Calculations on a neutral Pb interstitial (Pb_i) in SnPbSi4Ge6 in Pm, no. 6 (24 atoms/cell) with DFT-LDA yield a DOS near EF (about ±0.4 eV) of 0.229 states/eV per atom.
With r²SCAN, we obtain for a neutral Li vacancy defect (Vac_Li) (site 1 of 2) in Li2FeNiO4 in I-4m2, no. 119 (32-atom supercell, referenced to the pure elements) (remark: doubtful: it includes the strain energy of another functional's geometry) an E_f of 3.85 eV.
With r²SCAN, we obtain for a neutral H interstitial defect (H_i) in wurtzite MgTe (36 atoms/cell) a max. displacement of host atoms of 0.710 Å.
Calculations on a 2D slab of ordered CrCl1.5Br1.5 with r²SCAN yield a lattice parameter a of 6.205 Å, a mean nearest-neighbour distance of 2.414 Å, a thickness t measured between outermost atomic centres of 2.768 Å and an average distance between Cl and its 2 nearest neighbours of 2.363 Å.